DFT results

Formula & Space group & Theory & Net moment [μB/atom] \\
\hline
O$_6$PoTi$_2$ & Pbcn & HSE06 & 0.00 \\
S$_4$Y$_3$ & I4/mmm & r²SCAN & 0.00 \\
LiMgGa10O16 & C2221 & r²SCAN & 0.00 \\
Hf$_4$N$_6$Zr & Cmcm & r²SCAN & 0.00 \\
BaIK$_2$Se$_3$Y & P2$_1$/m & r²SCAN & 0.00 \\
FeNbO$_6$Pb$_2$ & I4mm & r2SCAN+U & 0.00 \\
As$_2$Ga$_2$SeSi$_2$Te & P3m1 & vdW-DF3-opt2 & 0.00 \\
CdCs$_2$SnTe$_4$ & I$\bar{4}$2m & r2SCAN+rVV10 & 0.00 \\
IrS$_4$Th$_6$ & Cmcm & r²SCAN & 0.00 \\
Ag$_2$Ru$_3$STe$_6$ & Pm & r²SCAN & 0.00 \\
InSb$_7$Sn$_4$ & P$\bar{3}$m1 & optB88-vdW & 0.00 \\
W2O5 & Pba2 & r2SCAN+U & 0.00 \\